Calculated properties

compound	space group	case	functional	remark	result
fluorinated (-111) surface of monoclinic HfO<sub>2</sub> with 18.3 F atoms per nm²	-	ligand transfer F* + B(OCH3)3 → OCH3* + BF(OCH3)2, which hands OCH3 to a top Hf atom (originally bonded to 5 F and 3 O), in-plane supercell area: 1.31 nm2	HSE06-D3(BJ)//r²SCAN+rVV10	r2SCAN+rVV10 missed its lab check on barriers; a higher saddle may lie on the way; other bonds change too; the barrier may be largely the molecule's release from another site; the product has a lower form; the starting site has a lower form; the surface is metastable, as it has a lower form	overall barrier (largest rise from any state to a later one, desorption included) 0.93 eV
polar orthorhombic HfO<sub>2</sub> (space group 29) with cation-site Gd at 6.25% and compensating O vacancies on 1.56% of the O sublattice	-	(111) layer, +2% biaxial strain, one quasi-random Hf<sub>30</sub>Gd<sub>2</sub>O<sub>63</sub> structure, lowest polarization-inversion path found with no constraint on the path, 32 formula units	r²SCAN+rVV10	4f levels left out	volume per cation site (at the transition state) 33.94 Å³; calculated band gap (at the transition state) 3.85 eV
amorphous In-Ga-Zn oxide (In:Ga:Zn = 3:2:1)	-	O atom (neighbours Ga at 2.02 Å (which has 5 O), In at 2.09 Å (5 O), In at 2.12 Å (4 O), In at 2.35 Å (6 O)), defect-free, quenched sample 5, 1 eV broadening, energy scale calibrated to ZnO's measured peak	LAK with a full core hole on r²SCAN geometries	such values missed their lab check; a learned potential made the glass	onset of the O K-edge absorption (where the cross-section reaches 0.25 Mb) 531.83 eV; centroid of the O K-edge absorption (over 528 to 548 eV) 538.32 eV; peak energy of the O K-edge absorption (1st of 4 peaks) 533.3 eV; peak energy of the O K-edge absorption (2nd of 4 peaks) 536.0 eV; peak energy of the O K-edge absorption (3rd of 4 peaks) 537.8 eV; peak energy of the O K-edge absorption (4th of 4 peaks) 539.3 eV
titanium disilicide	#70	randomly distributed Al_Si substitutional defects, concentration 9% on the silicon sublattice, 6.2 per 100 sites overall	LDA on PBEsol geometries	-	density of states at the Fermi level 0.44 states/(eV atom)
the first transition state in the aqueous cleavage of the Ge-Si bond of Ge(SiH3)3-SiH3 (a cluster model of SiGe) by F⁻ with NH4⁺	-	3 further explicit waters, etchant at 1 mol/L, its parts already together, direct path with no adduct; at this point: Ge-F forms, Ge-O forms and Ge-Si breaks	ωB97M-V/SMD//B3LYP-D4	-	Ge-Si Wiberg bond order (bond to the leaving group) 0.07; intrinsic atomic orbital charge on the central Ge 0.30 e; intrinsic atomic orbital charge on the leaving Si -0.26 e
bare (0001)-oriented cobalt surface	-	ordered monolayer of the carboxylic acid C12H24O3 (R-COOH → RCOO* + ½ H2, R = 11-hydroxyundecyl), 4.76 molecules/nm², 1 per cell	r²SCAN+rVV10 on rev-vdW-DF2 geometries	not checked against measurements	reaction energy per molecule (from the uncoated surface and the gas, negative if favourable) -2.05 eV; work function of the uncoated surface 5.12 eV
H-Ge(110) surface with each top Ge atom singly terminated	-	etch step (*Ge)(*GeH)2Ge• + CF3I(g) → (*Ge)(*GeH)2GeI + CF3(g) (the dangling bond taking I from CF3I), lateral cell size: 1.36 nm²	HSE06-D3(BJ)//r²SCAN+rVV10	this method missed its lab check on barriers; no saddle was found; semilocal DFT tends to lower or remove radicals' barriers; the barrier from the intact adsorbed state is unknown	overall barrier (largest rise from any state to a later one, desorption included) 0.13 eV
HCOOH(ads) → HCOO(ads) + H(ads) on Ru(0001) with 2.9 nm⁻² of preadsorbed trimethylenemethane	-	1.02 nm² cell, tmm: trimethylenemethane	r²SCAN+rVV10//rev-vdW-DF2	the same calculation in rev-vdW-DF2 missed its lab check on clean surfaces' barriers; the barrier may be too high, as the path starts above the reactants' lowest state; any barrier to entering the layer is left out	energy of the transition state relative to the gas-phase reactant -0.30 eV
hydroxylated α-Al2O3(0001), with 15.3 bridging OH per nm²	-	band of the antisymmetric Al-O stretch of OH bonded to two Al (one mode per cell) at the reacting site after the step O-H* + O-HfCl3* → (O)2HfCl2* + HCl (earlier: HfCl4 binds at O-H and loses Cl as HCl), 1.4 nm² cell	rev-vdW-DF2	such values missed their lab check in r2SCAN+rVV10; the product may have lower forms; less sure, as it couples to atoms that were held	harmonic wavenumber 605 cm-1
MFM capacitor at V = 0 (film: Pca21 Hf<sub>0.5</sub>Zr<sub>0.5</sub>O<sub>2</sub> (001), both electrodes: TiN (111) with Ti termination)	-	8 cation planes thick, ordered alloy, rock-salt TiN strained to fit the film, abrupt single-domain model, polarization counted from cubic fluorite, with Hf in place of all the outermost cations at its top interface, at the top electrode	LDA on r²SCAN+rVV10 geometries	the same calculation in r2SCAN+rVV10 missed its lab check; includes any change in the interface's bonding	change in the electron barrier on polarization switching (pointing away from the electrode minus toward it) -0.18 eV
A-lanthanum sesquioxide	-	Zr-on-La substitution adjacent to a F-on-O substitution (Zr<sub>La</sub>–F<sub>O</sub>), charge -1, spin 1/2, on the O site with 6 La at a mean 2.73 Å, about C1 symmetry, nucleus: La with 6 O at 2.35 to 2.93 Å and 1 F at 2.77 Å, with the most spin	PBEsol on HSE06 geometries	the cell is far too small for this state	net spin on the atom (in its Voronoi cell) 0.108 electrons
selenium-doped In<sub>2</sub>O<sub>3</sub> (Ia-3) containing 9.5×10²⁰ cm⁻³ of substitutional Se_O (2.08% of that sublattice)	-	periodically doped with neutral impurities, r2SCAN cell parameters from before doping, excluding SOC	LAK on r²SCAN geometries	not checked against measurements	dopant scattering potential for electrons (rms matrix element times cell volume, between states 0.62 Å⁻¹ apart and 1.21 eV from the band edge) 27 eV Å³
gaseous WF3(OH)	-	name: trifluoro(hydroxo)tungsten	binary-encounter-Bethe (BEB) theory on G0W0 levels//ωB97X-D3(BJ)	not checked against measurements	total electron-impact ionization cross section at 70 eV 9.80 Å²; total electron-impact ionization cross section at 100 eV 10.2 Å²; total electron-impact ionization cross section at 200 eV 9.02 Å²; total electron-impact ionization cross section at 500 eV 5.81 Å²; total electron-impact ionization cross section at 1000 eV 3.66 Å²
the aqueous reaction HF + H5FO9Si6 (SMILES F[Si]12O[SiH]3O[SiH]4O[SiH](O3)O[SiH](O[SiH](O4)O1)O2) → H6F2O9Si6 (SMILES O[SiH]1O[SiH]2O[SiH](O1)O[SiH]1O[SiH](O2)O[Si](F)(F)O1)	-	undissociated molecules at 1 mol/L in pure water, no explicit solvent	r²SCAN-D4/SMD//B3LYP-D4	checked against only a few measurements; the continuum hydrates HF too weakly	Gibbs energy of reaction at 25 °C -17.9 kJ/mol
C54 TiSi2(001) / 7 atomic planes of N-terminated rock-salt TaN(111) / C54 TiSi2(001) junction	-	bottom to top, 3:7:3 surface-cell matching, strain up to 0.4%, close-packed rows rotated by 18° then 18° from one crystal to the next, a < b < c	RPBE	the same calculation in r2SCAN missed its lab check; an idealized interface; a layer is distorted or partly rebuilt; counted to the lower form of the bare face	work of adhesion (between the lower TiSi2 and the TaN) 1.33 J/m²; work of adhesion (between the TaN and the upper TiSi2) 1.34 J/m²
Au	Fm-3m	B trapped at a vacancy, B next to 5 Au, including the vacancy's formation, B taken from B2H6 with release of H2	PBEsol on rescaled r²SCAN geometries	not checked against measurements	solution energy (without zero-point energy) 2.17 eV; solution energy (with zero-point energy from r2SCAN) 1.83 eV